First-principles data

[DFT-r2SCAN] Pd2RhSn (P4/mmm): ⟨V_Bader⟩(Pd) = 15.8 Å^3, ⟨V_Bader⟩(Rh) = 16.2 Å^3, ⟨V_Bader⟩(Sn) = 15.0 Å^3
[DFT-r2SCAN] Pt₅Rh₂Mo₂ (No. 12): average interband ε₂ between 800 and 2500 nm = 80
[r2SCAN+rVV10 shifted to the HSE06 gap] Zn(HSeO₃)₂·4H₂O (No. 15): refractive index for 589 nm light polarised parallel to the b-axis = 1.59, refractive index for 589 nm light polarised at an angle of 21° to the a-axis = 1.63, n (λ = 589 nm, E at 16° to c) = 1.67
[DFT-r2SCAN] Pb2Pa2S7 (Imm2): shortest Pb–S distance = 2.64 angstrom, shortest Pa–S distance = 2.68 angstrom